Si2O3F2 [I213] | DFT (r2SCAN) | magnetic moment 0.00 μB per atom
Er3NiAl3Si2 [P-62m] | DFT (r2SCAN) (remark: 4f moments left out) | magnetic moment 0.00 μB per atom